First-principles data

1. tetragonal Ir$_{2}$InGa (P4/mmm): RPA@r²SCAN heat of formation -0.32 eV/atom
2. cubic gallium mononitride, under +1.2% shear between [110] and [001]: BEEF-vdW calculated VBM–CBM gap 1.54 eV; vs experiment: unstrained GaN (zincblende, F-43m): band gap 3.23 eV (direct, modulated photoreflectance)
3. tetragonal Cs$_{2}$PbCl$_{4}$Br$_{2}$ (I4/mmm), constrained to the Cs$_{2}$GeCl$_{4}$Br$_{2}$ lattice: DFT-HSE06 (remark: without LO-TO splitting) highest-frequency Γ mode without LO–TO splitting 256 cm-1
4. hcp indium metal: DFT-PBEsol electronic DOS in a window of about ±0.4 eV centered on the Fermi energy 0.468 states/eV per atom, maximum zone-centre phonon frequency ω$_{max}$ of the modelled cell 116.1 cm-1
5. cubic KBaBi (F$\bar{4}$3m): DFT-r2SCAN heat of formation -0.89 eV/atom
6. Ta4AuIn3 (P4/mmm): SevenNet-l3i5 (machine-learned potential) Voigt–Reuss–Hill shear modulus 24.62 GPa, VRH Young's modulus 70.20 GPa, single-crystal elastic constant C11 183.8 GPa, single-crystal elastic constant C12 137.6 GPa, single-crystal elastic constant C13 140.5 GPa, single-crystal elastic constant C33 226.8 GPa
7. VFeCoSi (F-43m): DFT (LDA) heat of formation -0.56 eV/atom
8. MnNiPdSe6 (P312): DFT-r2SCAN (remark: not the ground state) electronic DOS in a window of about ±0.2 eV centered on the Fermi energy 0.325 states/eV per atom, spin polarisation of the electronic states near the Fermi level 22.50 %, maximum spin magnetic moment on a single atom 3.291 μB